Computed values

Calculations on Fe5Pt4Pd (P4/mmm) with hybrid DFT (HSE06) (remark: doubtful: it includes the strain energy of another functional's geometry) yield an energy of formation of -0.5 eV per atom.
Calculations on a Re_{Ge} center in Ag2GeS3 (Cm) (sublattice concentration 1/6) with DFT (PBEsol) (remark: doubtful: the moment doesn't fit the electron count, so bands are partly filled on this k-mesh) yield a net spin moment of the cell of 0.750 μB and a largest spin moment on one atom of 0.332 μB.
With MS0, we obtain for an Ir_{Zn} center in kesterite-type copper zinc germanium sulfide (sublattice concentration 1/4) a net spin moment of the cell of 3 μB and a largest spin moment on one atom of 1.357 μB.
Calculations on the (0 0 1) BaMgS2 surface (Pmmn) (9.4 Å thick layer) with mBEEF (remark: doubtful: it includes the strain energy of another functional's geometry) yield a surface energy of 0.4 J/m².